HfMo<sub>2</sub> [Fd-3m, cubic], (110)-oriented single crystal, current direction [1-10], completely diffuse boundary scattering at the surfaces by r2SCAN + a Boltzmann size-effect model (remark: not checked against measurements; its bulk resistivity comes from a calculation that missed its lab check) → thin-film resistivity at 295 K and 5 nm thickness 22.2 μΩ·cm, thin-film resistivity at 295 K and 10 nm thickness 17.2 μΩ·cm, thin-film resistivity at 295 K and 20 nm thickness 14.5 μΩ·cm
SrCu<sub>2</sub>Si<sub>2</sub> [I4/mmm, tetragonal], grain-boundary-free, perfectly rough surfaces (p = 0), orientationally averaged by r2SCAN + a Boltzmann size-effect model (remark: not checked against measurements; its bulk resistivity comes from a calculation that missed its lab check) → thin-film resistivity at 295 K and 5 nm thickness 21.9 μΩ·cm, thin-film resistivity at 295 K and 10 nm thickness 16.3 μΩ·cm, thin-film resistivity at 295 K and 20 nm thickness 13.2 μΩ·cm, thin-film resistivity at 295 K and 50 nm thickness 11.3 μΩ·cm
D022 tantalum trialuminide, Al3Ti-type (D0_22) monocrystal with (101) top facet, current flow along [010], zero surface specularity by r2SCAN + a Boltzmann size-effect model (remark: not checked against measurements; its bulk resistivity comes from a calculation that missed its lab check) → thin-film resistivity at 295 K and 5 nm thickness 88.9 μΩ·cm, thin-film resistivity at 295 K and 10 nm thickness 59.7 μΩ·cm, thin-film resistivity at 295 K and 20 nm thickness 42.8 μΩ·cm
Ni<sub>2</sub>ScAl [Fm-3m, cubic], grain-boundary-free, perfectly rough surfaces (p = 0), orientationally averaged by r2SCAN + a Boltzmann size-effect model (remark: not checked against measurements; its bulk resistivity comes from a calculation that missed its lab check) → thin-film resistivity at 295 K and 5 nm thickness 24.1 μΩ·cm, thin-film resistivity at 295 K and 10 nm thickness 18.6 μΩ·cm, thin-film resistivity at 295 K and 20 nm thickness 15.9 μΩ·cm, thin-film resistivity at 295 K and 50 nm thickness 14.4 μΩ·cm